Computed values

HSE06 hybrid DFT predicts that O-deficient site (V_O) with 2 F added, close to the a-HfO<sub>2</sub>/a-SiO<sub>2</sub> interface (1.5 Å deep in a-SiO<sub>2</sub>, measured from interface 1) (remark: one site in one model; not checked against measurements) has an energy change on passivation, atoms exchanged with F<sub>2</sub> molecules, Fermi level at midgap of amorphous HfO<sub>2</sub> (negative if exothermic) of -8.15 eV and a passivation reaction energy (negative if exothermic) from 2 HF, releasing H<sub>2</sub>, Fermi level at mid-gap of amorphous HfO<sub>2</sub> of -2.34 eV.
HSE06 on r²SCAN geometries gives an O atom (bonded to 2 In and 2 Zn at 1.96 to 2.29 Å) in In-Ga-Zn oxide (amorphous, 5:1:6 metal atomic ratio) (defect-free quenched configuration #6) (remark: such values missed their lab check; a learned potential made the glass) a ¹⁷O NMR quadrupolar coupling parameter C_Q of -2.42 MHz.